matlockite-type lead fluorobromide, (001) surface; r²SCAN+rVV10; surface energy: 0.22 J/m²
orthorhombic CsLaTa2O7 (Pmc21, orthorhombic); HSE; calculated bandgap: 4.18 eV